{"formula": "reaction of Si(OH)2F-OH with the HF2⁻ ion in water that breaks the Si-O bond", "case": "plus 3 explicit H2O, etchant conc. 1 M, proceeding associatively", "xc": "r2SCAN-D4/SMD//B3LYP-D4", "remark": "this method missed its lab check", "Gibbs free energy of the reactant complex relative to the separated reactants at 25 °C [kJ mol⁻¹]": -7.3, "relative Gibbs energy of TS1 (Si-F bond forming and H transfer, 25 °C, separated reactants taken as zero) [kJ mol⁻¹]": 20.3, "free-energy difference at 25 °C (first intermediate, an adduct, minus separated reactants) [kJ mol⁻¹]": -1.1, "G(TS2, 2 H transfers) − G(separated reactants) at 25 °C [kJ mol⁻¹]": 12.9, "relative free energy at 25 °C of the adduct formed as the second intermediate, with the sum of the isolated reactants set to zero [kJ mol⁻¹]": 10.3, "relative Gibbs energy of TS3 (Si-O scission, 25 °C, separated reactants = 0) [kJ mol⁻¹]": 18.3}
{"formula": "HF2⁻ attack in aqueous solution that breaks the Si–Si bond of Si(OH)-Si below the dimer of a nine-atom Si(100) cluster passivated with hydrogen", "case": "plus 3 explicit H2O, etchant conc. 1 M, proceeding associatively", "xc": "r2SCAN-D4/SMD//B3LYP-D4", "remark": "this method missed its lab check", "Gibbs free energy change from the separated reactants to the product complex at 25 °C [kJ mol⁻¹]": -68.3}
{"formula": "α-cristobalite SiO2(101) surface with a single-silanol density of 4.9 nm⁻²", "case": "reaction O-HfBr3* + H2O + H2O → O-HfBr2(OH)* + HBr + H2O (co-reactant's ligand exchange; following O-H* + HfBr4 → O-HfBr3* + HBr; the grafted Hf is bonded to one O and one OH of the surface), surface supercell of 1.63 nm²", "xc": "r2SCAN+rVV10", "remark": "the saddle covers only part of the step", "zero-point vibrational energy (ZPVE) correction to the barrier height, measured from the adsorbed state [eV]": -0.12, "ZPE correction to the transition state energy, referenced to the separated reactants [eV]": 0.12}
{"formula": "reaction Ru(CH3C(CH)CHC(CH2)CH3)(EtCp)* → Ru(EtCp)* + CH3C(CH)CHC(CH2)CH3* on Ru(10-15)", "xc": "optB88-vdW//rev-vdW-DF2", "remark": "this method puts whole depositions too far uphill", "reaction energy with each species adsorbed separately [eV]": -0.46}